Simulation summary

[PBEsol ΔSCF on r²SCAN+rVV10 geometries] Ru(0001)-p(2×2)-O (θ = 1/4, hcp sites), O atom (bonded to H and Si, and to Ru of the surface; donating an H bond to O) of intact adsorbed SiMe3(OH), θ = 0.99 nm⁻² (remark: not checked against measurements): core-level O 1s binding-energy shift (relative to O bonded to H and Si in gaseous SiMe3(OH), after adding the adsorbate-free surface's work function) = -0.52 eV
[DD-RSH-CAM] zinc-blende CdTe (space group F-43m), Sn on Cd's site (remark: spin-orbit coupling matters here, and is left out): transition level above valence band (+2/+1) = 0.88 eV, transition level below conduction band (+2/+1) = 1.09 eV, transition level above valence band (+1/0) = 1.19 eV, transition level below conduction band (+1/0) = 0.78 eV; vs experiment: CdTe (F-43m): defect level above the valence band = 0.8 eV (for Sn, deep donor, Sn2+/3+ level), defect level below the conduction band = 0.85 eV (for Sn, deep donor, Cd site)
[transition-state theory on RPBE with PBEsol's prefactor] a single Ag adatom on Ir(110) (remark: the same calculation in r2SCAN+rVV10 missed its lab check on barriers): rate per path of hopping in the second easiest direction (25 °C) = 14 s⁻¹, rate per path of hopping in the second easiest direction (100 °C) = 2600 s⁻¹, rate per path of hopping in the second easiest direction (250 °C) = 1e+06 s⁻¹, rate per path of hopping in the second easiest direction (400 °C) = 2.9e+07 s⁻¹
[ωB97X-D3(BJ)] formation of MoO(SiHCl₂)Cl₃ from MoOCl₄ and SiHCl via gas-phase insertion: reaction entropy at 298 K and 1 bar = -160.2 J/(mol K), zero-point contribution to the reaction enthalpy = 11.6 kJ/mol
[r²SCAN+rVV10 with HSE06 band edges] Al₂SbAs (space group P4̄m2), Ar interstitial, chemically ordered alloy, elemental reservoirs (Δμi = 0 for all species) (remark: a lower state may be missing; not checked against measurements): formation energy with Fermi level in mid gap = 3.64 eV, most stable charge with Fermi level in mid gap = 0.00 e
[HISS + one-dimensional multiphonon theory with HSE06 coupling] rutile TiO2 (space group P42/mnm), W on Ti's site, net spin 0 μB at charge +2 and 1 μB at charge +1 (remark: depends on the cell's size; from an extrapolated curve; other routes probably dominate; such values missed their lab check badly, and real capture can be far faster): direct multiphonon capture cross-section at 300 K (electron capture at charge +2) = 7.5e-15 cm²
[binary-encounter-Bethe (BEB) theory on G0W0 levels//ωB97X-D3(BJ)] gaseous SiF3(SH), name: trifluoro(sulfanyl)silane (remark: not checked against measurements): electron energy at the peak of the ionization cross section = 92 eV
[HISS] Zn on Hf's site near the interface of amorphous HfO2 on amorphous InGa3Zn2O8, 0.1 Å into the amorphous InGa3Zn2O8 from interface 1, at a site bonded to 6 O, Fermi level at the VBM of amorphous InGa3Zn2O8, against hcp Zn and hcp Hf (remark: one site in one model; includes a wider rearrangement of the stack; not converged with the cell's size; its depth differs with its charge; a hybrid's energy for a metal is a doubtful reference; not checked against measurements): formation energy (charge -2) = 13.12 eV
[RPBE ΔSCF on r²SCAN+rVV10 geometries] clean (110) surface of molybdenum, C atom (bonded to H, 2 C and Ru; one of 5 alike) of intact adsorbed RuCp2, θ = 0.89 nm⁻² (remark: not checked against measurements; partly dissociated, with a bond stretched by over 18%): core-level C 1s binding-energy shift (relative to C bonded to H, 2 C and Ru in gaseous RuCp2, after adding the adsorbate-free surface's work function) = -0.92 eV
[RPBE on rescaled rev-vdW-DF2 geometries] As in place of one Ta atom 0.6 Å below the N-terminated ε-TaN(10-11) surface, As relaxes off the site (remark: the same calculation in rev-vdW-DF2 missed its lab check on pure metals; metastable, as the impurity lies lower away from the site): substitution energy (As taken from gaseous AsH3 minus 3/2 H2, Ta returned to solid Ta) = 1.06 eV
[CCSD(T)//ωB97X-D3(BJ)] gaseous GeF4(NH3), name: amminetetrafluorogermanium (remark: not checked against measurements): vertical ionization energy = 13.51 eV, adiabatic ionization energy (the cation is in loosely held pieces) = 10.39 eV, adiabatic electron affinity (the anion is in loosely held pieces) = 0.84 eV, anion vertical detachment energy (the anion is in loosely held pieces) = 3.93 eV
[r²SCAN+rVV10 with PBEsol's Born charges and ε∞] BaTiO₃ (perovskite, 8 f.u.) with 1 Mg-for-Ti and 2 Nb-for-Ti substitutions, lowest-energy ordering found, stress-free Cm structure, pseudocubic setting with a ≤ b ≤ c, clamped single-domain response at 0 K (remark: this method missed its lab check; the cell is polar, so this may be a frozen ferroelectric's response): permittivity between fields of ±1 MV/cm (along a) = 98.4, polarization induced by 1 MV/cm (along a, in the stiffer sense) = 6.17 μC/cm², energy density stored at 1 MV/cm (along a, in the stiffer sense) = 2.69 J/cm³, polarization induced by 1 MV/cm (along a, in the softer sense) = 11.08 μC/cm², energy density stored at 1 MV/cm (along a, in the softer sense) = 4.88 J/cm³
[r²SCAN+rVV10] α-cristobalite SiO₂(101) surface with 4.9 single silanol groups/nm², reaction O-Si(SiCl3)Cl2* + OH → O-Si(SiCl3)Cl(OH)* + Cl (ligand's substitution by a radical; following O-H* + Si2Cl6 → O-Si(SiCl3)Cl2* + HCl; the grafted Si is bonded to one O of the surface; SiCl3 = trichlorosilyl), slab area 1.63 nm² per cell (remark: charges from the smooth valence density): Bader charge of the reacting Si atom at the transition state = 2.37 e, Bader charge of the reacting Cl atom at the transition state = -0.58 e, Bader charge of the reacting O atom at the transition state = -0.81 e
[PBE0-D3(BJ)//ωB97X-D3(BJ)] the gas-phase dissociative ionization e⁻ + ScCp2Br → ScCpBr⁺ + Cp + 2 e⁻ (remark: not checked against measurements): thermochemical threshold energy at 0 K = 10.14 eV
[r²SCAN] O interstitial in amorphous InGaZnO₄ (cooling rate 270 K/ps), charge -2, as an oxide ion, with O bonded to Ga at 2.03 Å, Zn at 2.04 Å, In at 2.12 Å, In at 2.14 Å (remark: a learned potential made the glass): highest harmonic wavenumber of the defect's atoms, with the host held = 566 cm-1, Bader charge of that O = -1.30 e
[PBEsol on HSE06 geometries] monoclinic HfO₂ (space group P2₁/c), complex formed by a C-for-O substitution and a Sr-for-Hf substitution, charge -1, spin 1/2, on the O site with 3 Hf at a mean 2.08 Å, about C1 symmetry, nucleus: Hf with 7 O at 2.04 to 2.23 Å, 3.11 Å from the atom with the most spin (remark: the isotropic part lacks core polarization): isotropic ¹⁷⁷Hf hyperfine coupling a = 26.6 MHz, axial ¹⁷⁷Hf hyperfine coupling b (A∥ = a + 2b) = 1.95 MHz
[r²SCAN] non-crystalline In-Ga oxide of metal composition In:Ga = 1:2, O atom (neighbours Ga at 2.02 Å (which has 4 O), In at 2.10 Å (5 O), Ga at 2.20 Å (5 O), In at 2.23 Å (5 O); 2.4 Å from the defect) at an O vacancy (charge 0; the missing O was bonded to 3 In and 1 Ga; nearest metals Ga at 1.8 Å, In at 2.0 Å, In at 2.0 Å, In at 2.8 Å and In at 3.6 Å) (remark: not checked against measurements; a learned potential made the glass; with the core hole its sign may differ): initial-state O 1s binding-energy shift (relative to its element's mean in the defect-free film) = 0.69 eV, initial-state O 1s binding-energy shift (relative to the same atom without the defect) = 0.32 eV
[HSE] near-interface interstitial H atom in the Al₂SiO₅-on-GaN(0001) stack, Ga-polar (0001) GaN/Al₂SiO₅ interface #1, site 1.8 Å into GaN, 1-fold coordinated to N at q = +1, 1-fold to Ga at q = -1 (remark: one site in one model; a metastable level; the H stays a proton, with its electrons on the stack's own atoms; its depth differs with its charge; this method missed its lab check): transition level above valence band of GaN (0/-1) = 2.07 eV, transition level below conduction band of GaN (0/-1) = 1.14 eV, transition level above valence band of amorphous Al2SiO5 (0/-1) = 2.86 eV, transition level below conduction band of amorphous Al2SiO5 (0/-1) = 2.86 eV
[GGA-PBEsol] a single Mo adatom on graphene under 1.5% of biaxial tension (remark: the same calculation in r2SCAN+rVV10 missed its lab check on metal adatoms; functionals disagree on its spin): adsorption energy from the free atom (negative if bound) = -1.038 eV
[transition-state theory with Eckart tunneling on PW6B95-D3(BJ)//ωB97X-D3(BJ)] gas-phase reaction Mo(CO)5 + SiH(OSiH3)3 → MoH(Si(OSiH3)3)(CO)5, second reactant: a molecular model of a hydride; surface modeled: silica (remark: not checked against measurements; in ωB97M-V at 300 °C it's limited by collisions, so only an upper bound; a lower saddle may exist; part of the path wasn't followed, so the barrier may be higher; overstated, as the saddle lies below the reactants): log10 of the rate constant in cm³ molecule⁻¹ s⁻¹ (100 °C, high-pressure limit) = -9.7, log10 of the rate constant in cm³ molecule⁻¹ s⁻¹ (200 °C, high-pressure limit) = -9.6, log10 of the rate constant in cm³ molecule⁻¹ s⁻¹ (300 °C, high-pressure limit) = -9.7, log10 of the rate constant in cm³ molecule⁻¹ s⁻¹ (400 °C, high-pressure limit) = -10.2
[r²SCAN] Si₂Ge-back-bonded Ge dangling bond near the interface of SiO₂ with strain-free Si₀.₂₅Ge₀.₇₅(001), 0.9 Å into the Si0.25Ge0.75 from interface 1, total charge 0, reaction: among the atoms of Ge• + HCl, a step that breaks Cl-H and forms Ge-H and Si-Cl (remark: one path at one site in one model; only one step of a longer route, starting from an intermediate; not checked against measurements): energy of the initial state relative to the neutral dangling bond alone and HCl in the gas = 0.12 eV
[r²SCAN+rVV10 on rev-vdW-DF2 geometries] bare wurtzite ZnO(10-10), ordered monolayer of the carboxylic acid C13H10O2 (R-COOH → RCOO* + H*, R = biphenyl-4-yl, H* on a surface anion), 2.98 molecules per nm², 1 per cell (remark: not checked against measurements): reaction energy per molecule (from the uncoated surface and the gas, negative if favourable) = -3.24 eV
[HSE06+D3(BJ)] Se vacancy with added 2 F near the interface of amorphous Al2O3 on monolayer WSe2, within 1L WSe₂, 1.6 Å away from interface no. 1 (remark: one site in one model; includes a wider rearrangement of the stack; not checked against measurements): binding energy (positive if bound) relative to 2 free F atoms (charge 0 before and after) = 9.23 eV, binding energy (positive if bound) relative to 2 free F atoms (charge -1 before and after) = 9.42 eV, binding energy (positive if bound) relative to 2 free F atoms (Fermi level at the VBM of monolayer WSe2) = 9.23 eV, binding energy (positive if bound) relative to 2 free F atoms (Fermi level at mid-gap of monolayer WSe2) = 9.23 eV
[RPBE//rev-vdW-DF2] Al(N(CH3)2)2I adsorbed on Al/Cu-terminated θ-CuAl2(101) (remark: the same calculation in rev-vdW-DF2 missed its lab check): adsorption energy (negative if bound) = -0.89 eV, formation energy (against Al(s), CH4(g), NH3(g), HI(g) and H2(g)) = 2.40 eV